Calculations on Au4BiIn7 in Amm2, orthorhombic with PET-OMat-S (machine-learned potential) yield an E_form of -0.22 eV/atom.

With PBE, we obtain for GeO8Si2Zr in C2, monoclinic (remark: doubtful: it includes the strain energy of another functional's geometry) an E_form of -2.51 eV/atom.

With PET-OMAD-S (machine-learned potential), we obtain for Hg3La in Pm-3m, cubic an E_form of -0.45 eV/atom.

With PBE+D3(BJ), we obtain for ReSSe in R3m, rhombohedral an E_form of -0.27 eV/atom.

With SevenNet-0 (machine-learned potential), we obtain for C2SiZr in P63mc, hexagonal an E_form of -0.11 eV/atom.

With r2SCAN, we obtain for Ni9PdPt2 in P4/mmm, tetragonal (remark: doubtful: it includes the strain energy of another functional's geometry) an E_form of -0.05 eV/atom.

With PBE, we obtain for Ga4NiTm in Cmcm, orthorhombic an E_form of -0.51 eV/atom.

Calculations on Mo3N4W in P2/m, monoclinic with PET-OMat-S (machine-learned potential) yield an E_form of -0.43 eV/atom.

With PW91, we obtain for Ti2SiGe in Pmma an E_form of -0.40 eV/atom.

In experiments on ZnSe (F-43m), the formation enthalpy is -163.2 kJ/mol (298 K). Calculations on zinc-blende ZnSe with r²SCAN+D3(BJ) yield an E_form of -0.83 eV/atom.

Calculations on As2Ga3P in Cmc21, orthorhombic with PBEsol yield an E_form of -0.34 eV/atom.

With PBE, we obtain for AgNiS2Se2 in P2/m, monoclinic (remark: doubtful: it includes the strain energy of another functional's geometry) an E_form of -0.09 eV/atom.